First-principles data

- the third intermediate in the aqueous cleavage of the Si-O bond of SiF3-OB(OH)2 (a cluster model of borosilicate glass) by acid hydrolysis with H3O⁺, 3 further explicit waters, etchant at 1 mol/L, associative path; at this point: adduct: ωB97M-V/SMD//B3LYP-D4 Si-O WBO (bond to leaving group) 0.36
- first transition state in the aqueous cleavage of the Si-O bond of SiF-O at a bridgehead of the cage Si(OSiH2O)3SiH (a cluster model of SiO2) by F⁻, 3 further explicit waters, etchant at 1 mol/L, associative path; at this point: Si-F forms: ωB97M-V/SMD//B3LYP-D4 Si-O WBO (bond to leaving group) 0.67, IAO atomic charge at the Si centre 1.96 e, leaving-oxygen IAO charge -1.02 e, Si-F Wiberg bond order (forming bond) 0.16
- the second transition state in the aqueous cleavage of the Si-O bond of Si(OH)F2-OSiH3 (a cluster model of SiO2) by acid hydrolysis with H3O⁺, 6 further explicit waters, etchant at 1 mol/L, associative path; at this point: H transfer: ωB97M-V/SMD//B3LYP-D4 Si-O WBO (bond to leaving group) 0.70, IAO atomic charge at the Si centre 1.96 e, leaving-oxygen IAO charge -1.02 e
- intermediate for Si-O bond breaking in aqueous HF etching of SiO<sub>2</sub> (cluster model Si(OH)<sub>2</sub>F-OSi(OH)<sub>3</sub>), no further explicit waters, etchant at 1 mol/L, associative path; at this point: adduct: ωB97M-V/SMD//B3LYP-D4 Si-O WBO (bond to leaving group) 0.69, IAO atomic charge at the Si centre 2.01 e, leaving-oxygen IAO charge -1.03 e
- TS1 structure on the aqueous-phase pathway for Si–O scission of Si(OSiH<sub>3</sub>)(OH)<sub>2</sub>-OSiH<sub>3</sub> (a molecular model of SiO<sub>2</sub>) by the HF<sub>2</sub>⁻ anion, 4 further explicit waters, etchant at 1 mol/L, associative path; at this point: Si-F forms and H transfer: ωB97M-V/SMD//B3LYP-D4 Si-O WBO (bond to leaving group) 0.63, IAO atomic charge at the Si centre 1.89 e, leaving-oxygen IAO charge -1.03 e, Si-F Wiberg bond order (forming bond) 0.26
- third transition state in the aqueous cleavage of the Si-O bond of SiF3-OAl(OH)3⁻ (a cluster model of a silicate of Al) by H3PO4, 3 further explicit waters, etchant at 1 mol/L, associative path; at this point: Si-O forms: ωB97M-V/SMD//B3LYP-D4 Si-O WBO (bond to leaving group) 0.56, IAO atomic charge at the Si centre 2.03 e, leaving-oxygen IAO charge -0.86 e, Si-O Wiberg bond order (forming bond) 0.04
- first transition state in the aqueous cleavage of the Si-O bond of Si(OH)3-OH by H3PO4, 1 further explicit water, etchant at 1 mol/L, associative path; at this point: Si-O forms and H transfer: ωB97M-V/SMD//B3LYP-D4 Si-O WBO (bond to leaving group) 0.66, IAO atomic charge at the Si centre 1.89 e, leaving-oxygen IAO charge -0.87 e, Si-O Wiberg bond order (forming bond) 0.39
- third transition state in the aqueous cleavage of the Si-O bond of SiF3-OAl(OH)2(H2O) (a cluster model of a silicate of Al) by F⁻, 3 further explicit waters, etchant at 1 mol/L, associative path; at this point: Si-O forms: ωB97M-V/SMD//B3LYP-D4 Si-O WBO (bond to leaving group) 0.57, IAO atomic charge at the Si centre 2.06 e, leaving-oxygen IAO charge -0.88 e, Si-O Wiberg bond order (forming bond) 0.05
- second TS in the Si-O bond-breaking reaction of the SiO<sub>2</sub> model cluster Si(OSiH<sub>3</sub>)(OH)<sub>2</sub>-OSiH<sub>3</sub> with HF<sub>2</sub>⁻(aq), 2 further explicit waters, etchant at 1 mol/L, associative path; at this point: H transfer: ωB97M-V/SMD//B3LYP-D4 Si-O WBO (bond to leaving group) 0.43, IAO atomic charge at the Si centre 1.91 e, leaving-oxygen IAO charge -0.91 e
- the second intermediate in the aqueous cleavage of the Si-O bond of SiF3-OAl(OH)2(H2O) (a cluster model of a silicate of Al) by OH⁻, 3 further explicit waters, etchant at 1 mol/L, associative path; at this point: adduct: ωB97M-V/SMD//B3LYP-D4 Si-O WBO (bond to leaving group) 0.77, IAO atomic charge at the Si centre 1.98 e, leaving-oxygen IAO charge -1.08 e
- the third intermediate in the aqueous cleavage of the Si-O bond of SiF-O at a corner of the prism Si6O9, on the edge between its two triangles, whose other corners bear H (a cluster model of SiO2) by acid hydrolysis with H3O⁺, 3 further explicit waters, etchant at 1 mol/L, associative path; at this point: adduct: ωB97M-V/SMD//B3LYP-D4 Si-O WBO (bond to leaving group) 0.41, IAO atomic charge at the Si centre 1.89 e, leaving-oxygen IAO charge -0.82 e
- first transition state in the aqueous cleavage of the Si-O bond of SiF-O at a corner of the cube Si8O12, whose other corners bear H (a cluster model of SiO2) by OH⁻, 3 further explicit waters, etchant at 1 mol/L, associative path; at this point: Si-O forms: ωB97M-V/SMD//B3LYP-D4 Si-O WBO (bond to leaving group) 0.73, IAO atomic charge at the Si centre 1.99 e, leaving-oxygen IAO charge -1.00 e, Si-O Wiberg bond order (forming bond) 0.11